Simulation summary

When Sc substituting for Ta at a ⟨100⟩ edge dislocation in tantalum (Ta) [#229] (b = ⟨100⟩, line direction ⟨011⟩, slip plane (011), defect spacing of 9.3 Å along the line) is calculated with r2SCAN on PBEsol geometries (remark: this method missed its lab check), the E_b to the dislocation, positive if attractive is 1.47 eV.

We ran binary-encounter-Bethe (BEB) theory on G0W0 levels//ωB97X-D3(BJ) on gaseous SnCl4(SMe2) (name: tetrachloro(dimethyl sulfide)tin) (remark: this method missed its lab check) and found that its maximum of the total ionization cross section σ_ion(E) for electron collisions is 27.2 Å².

When a Zn atom (bonded to 4 O at 1.89 to 2.21 Å) in amorphous oxide with a metal composition of In:Ga:Zn = 3:2:1 (quenched structure 3, no defects) is calculated with LAK on r2SCAN geometries (remark: such values missed their lab check; a learned potential made the glass), the ⁶⁷Zn quadrupolar coupling constant C_Q is 45.2 MHz.

When Ru_Ge in diamond-cubic germanium (at the measured lattice, charge -1, spin 1/2, about C3v symmetry, nucleus: Ge with 4 Ge at 2.44 to 2.45 Å, 10.16 Å from the atom with the most spin, mean of 3 alike) is calculated with HSE06 (remark: sensitive to the k-mesh; the isotropic part lacks core polarization), the ⁷³Ge hyperfine principal value A_1 (ordered by increasing magnitude) is -9.49 MHz, the ⁷³Ge principal hyperfine coupling constant of intermediate magnitude is -9.60 MHz and the germanium-73 hyperfine interaction along the principal axis of strongest coupling is -10.4 MHz.

When the entrance-channel complex of the gas-phase Al(C2H5)2I + HI → Al(C2H5)I2 + C2H6 protolysis (S = 0) is calculated with ωB97X-D3(BJ), the entropy relative to the separated reactants at 298 K and 1 bar is -128.9 J/(mol K) and the Hirshfeld fragment charge (first reactant) is -0.25 e.

When a Ga vacancy near the interface of SiO2 on GaN(1-100) (4.3 Å into the GaN from interface 2, at a site bonded to 4 N) is calculated with HISS (remark: one site in one model; a metastable level in HSE06; the defect moves or rebonds away from this site; the same calculation in HSE06 missed its lab check), the ε(+1/0) − E_VBM, GaN is 0.58 eV.

We ran r2SCAN on F_i in alpha-gallium nitride (charge state +1) (remark: rough, as an atom is too loosely held to be harmonic; its structure depends on the supercell's size) and found that its F self-force constant along the softest principal axis is 1.0 eV/Å², its on-site force constant of F along the intermediate principal axis is 4.3 eV/Å² and its on-site force constant of F along the stiffest direction is 27.6 eV/Å².

When the reaction AlI3* → AlI2* + I* on Al/Cu-terminated η2-CuAl(001) (axes b < c < a) is calculated with optB88-vdW//rev-vdW-DF2 (remark: this method puts whole depositions too far uphill), the reaction energy E_rxn, non-interacting separate adsorbates is -0.06 eV.

When an O atom (bonded to 1 In and 3 Zn; 3.52 Å from the defect) at an O vacancy with one H 3.7 Å away (charge -1; as H on metal; the missing O was bonded to 1 In and 2 Zn; the metals nearest to the vacant site are Zn at 1.7 Å, In at 1.8 Å, Zn at 1.8 Å, Zn at 3.0 Å and In at 3.4 Å) in amorphous In-Zn-O with In:Zn = 2:1 is calculated with r2SCAN (remark: not checked against measurements; a learned potential made the glass; it may ionize in a larger cell; metals trap two of the electrons, and in HSE06 such forms are almost never as stable as charge +1; without the cell's charged background, about 0.2 eV higher per unit of positive charge; with the core hole its sign may differ), the initial-state O 1s core-level binding energy shift relative to the O average in the defect-free film is -0.01 eV and the initial-state O 1s core-level shift (CLS) from the same atom's binding energy in the pristine structure is -0.02 eV.

We ran r2SCAN+rVV10 on 6-layer WS2 in AbA BcB AbA CaC AbA BcB stacking (stacking notation starts at the bottom, capitals mark anions) (remark: not checked against measurements) and found that its layer-projected weight of the conduction band minimum (CBM) on layer 5 from the bottom is 20 % and its layer-projected weight of the conduction band minimum (CBM) on layer 6 from the bottom is 5 %.

We ran RPBE on r2SCAN geometries on osmium diffusing by the vacancy mechanism in Ta2AlC [#194] (Al-site substitutional–vacancy pair, vacancy also on the Al site) (remark: not checked against measurements; a lower resting form in this method isn't counted; activation energies built on it missed their lab check) and found that its migration energy in the (001) plane is 1.07 eV and its E_saddle,max (solute hops) − E_min (solute–vacancy pair) is 1.07 eV.

We ran LAK ΔSCF on r2SCAN geometries on the O atom (of those within 4 Å) whose 1s level changes most at an O vacancy (charge 0) in amorphous In-Zn-O with In:Zn = 1:1 (remark: not checked against measurements; a learned potential made the glass; some sites may ionize in a larger cell; some sites aren't minima in HSE06; some sites include a lasting rearrangement of the glass) and found that its site-averaged oxygen 1s core-electron binding energy shift (ΔCEBE) for the 7 sites bonded to 1 indium and 3 zinc atoms, relative to the oxygen mean in the defect-free film is 0.12 eV.

We ran rev-vdW-DF2 on the reaction Ta(HI)NI3* → TaNI3* + HI* on N-terminated ε-TaN(10-11) (remark: this method missed its lab check; only an estimate, as no saddle converged) and found that its E_a from the adsorbed reactant is 0.61 eV.

When an O atom (bonded to 3 Ga; 3.19 Å from the defect) at an O vacancy holding one H (charge -1; as H on metal; the missing O was bonded to 3 Ga; nearest metals Ga at 1.5 Å, Ga at 1.7 Å, Ga at 2.0 Å, Ga at 3.1 Å and Ga at 3.3 Å) in a-Ga2O3 is calculated with HSE06 on r2SCAN geometries (remark: such values missed their lab check; a learned potential made the glass; metals trap two of the electrons), the ¹⁷O quadrupole coupling constant (C_Q) is 6.00 MHz.

We ran DD-RSH-CAM on Rh_As in monoclinic arsenic selenide (4e Wyckoff site, 3 Se neighbours, mean distance 2.42 Å) and found that its photoluminescence linewidth at room temperature for recombination of a valence-band hole with the defect in charge state -1 is 0.34 eV.

We ran rev-vdW-DF2 on C diffusion into the Ni/Si-terminated NiSi(010) surface (b<a<c, 1.7 C/nm², from the preferred site on the surface down to the preferred site no deeper than 2.15 Å) (remark: not checked against measurements; the saddle leads to a state with a displaced host atom) and found that its E_a (overall, without ZPE) is 1.33 eV, its zero-point energy correction to the barrier is -0.04 eV and its pre-exponential factor at 300 °C is 8.7e+12 s⁻¹.

We ran r2SCAN ΔSCF on HSE06 geometries on an O atom (bonded to 3 Hf at 2.06 to 2.11 Å; 3.9 Å from the defect's centre; 2.1 Å into the amorphous HfO2 from the interface) at interstitial H (charge +1; 5.8 Å into the amorphous HfO2 from the interface) in a stack of a-HfO2/a-SiO2 stack (remark: atoms' shifts narrowly missed their lab check; one small model of the interface) and found that its ΔBE(O 1s) vs. the interior mean of defect-free amorphous HfO2 is 0.21 eV.

When a slab model of the monoclinic HfO2 (-111) surface (P21/c, free-standing, 6 cation layers) (each face with 2 H2O taken up, 2 La-for-Hf substitution plus 1 O vacancy per 44 Å² cell, dopants in the slab center) is calculated with one-shot HSE06 on r2SCAN+rVV10 orbitals and geometries (remark: not checked against measurements; sensitive to the arrangement of H; the k-mesh can miss a band edge), the surface ionization potential on the side where the vacuum level lies higher is 7.39 eV, the ionisation potential referenced to the lower of the two faces' vacuum levels is 7.08 eV, the electron affinity χ on the side with the higher vacuum level is 2.35 eV, the χ (surface with lower E_vac) is 2.03 eV and the calculated electronic band gap (counting any surface states) is 5.04 eV.

When a surface O atom (bonded to 2 La, and to Ta of the adsorbate; 0.2 Å above the adsorbate-free surface's top heavy atom) beside the adsorbed product of the step O-H* + TaCl5 → O-TaCl4* + HCl on hydroxyl-covered hexagonal La2O3(0001) bearing 10.0 OH groups per square nanometer (adsorbate coverage of 0.83 per nm²) is calculated with HSE06 ΔSCF on r2SCAN+rVV10 geometries (remark: its lab check passed, but had no case like this; one of several forms of this termination; the surface is metastable, as it has a lower form; the substrate's O line converged slowly; the product may have lower forms; a little less sure, as it converged slowly), the O 1s binding energy shift relative to the substrate peak is 3.73 eV.

We ran HSE06 ΔSCF on r2SCAN geometries on a Ga atom (neighbours O at 1.85, 1.87, 1.87 and 1.90 Å; nearest metal Ga at 3.09 Å; 2.34 Å from the defect) at an O vacancy (charge +2; the missing O was bonded to 1 In and 2 Ga; nearest metals Ga at 2.0 Å, Ga at 2.3 Å, In at 2.5 Å, Ga at 2.9 Å and Ga at 3.1 Å) in amorphous In-Ga-O with In:Ga = 1:2 (remark: not checked against measurements; a learned potential made the glass; without the cell's charged background, about 0.2 eV higher per unit of positive charge) and found that its ΔE_B(Ga 2p) with respect to the pristine-film Ga average is 0.58 eV.

When gaseous Zr(NH2)(NMe2) (name: amido(dimethylamido)zirconium) is calculated with G0W0@ωB97X-D3(BJ)//ωB97X-D3(BJ) (remark: not checked against measurements; a ground state's spin is unsure; spin-contaminated), the binding energy of occupied level 7, counted from the highest, with levels of like energy grouped is 13.3 eV, the binding energy of occupied level 8, counted from the highest, with levels of like energy grouped is 14.0 eV, the binding energy of occupied level 9, counted from the highest, with levels of like energy grouped is 15.2 eV, the binding energy of occupied level 10, counted from the highest, with levels of like energy grouped is 15.5 eV, the binding energy of occupied level 11, counted from the highest, with levels of like energy grouped is 15.8 eV and the binding energy of occupied level 12, counted from the highest, with levels of like energy grouped is 19.9 eV.

We ran r2SCAN+rVV10 on Mn substituting for Ti at the coincidence interface of C54 TiSi2(001) with two sheets of graphene (one solute atom per 0.59 nm², matched at 1:4 surface cells, rotated by 0.1°, graphene strained by -2.8% and -3.4%, with a the shortest axis and c the longest) (remark: not checked against measurements; an idealized interface, with no sites tried inside the graphene) and found that its solute segregation energy to the energetically preferred site from a substitutional site in bulk TiSi2 (negative if bound) is -0.62 eV.

When an O atom (bonded to 2 Ga and 1 Zn; 2.57 Å from the defect) at interstitial H (charge -1; as H on metal; nearest metals Zn at 1.7 Å, Zn at 1.7 Å, Zn at 2.6 Å, Ga at 2.7 Å and Zn at 2.7 Å) in amorphous Ga-Zn-O with Ga:Zn = 1:2 is calculated with r2SCAN (remark: such values missed their lab check; a learned potential made the glass; usually not the lowest form at this charge), the ¹⁷O quadrupole coupling constant (C_Q) is 5.80 MHz and the asymmetry η_Q of the quadrupole coupling tensor is 0.88.

We ran rev-vdW-DF2 on C2H5(ads) on Ru(0001) precovered with cyclopentadienyl (Cp) groups at 1.9 per nm² (simulation cell of 1.59 nm² in the surface plane) and found that its net Bader charge of the adsorbate is -0.32 e, its adsorption-induced work function change is -0.18 eV and its largest harmonic frequency of the adsorbed species is 3020 cm^-1.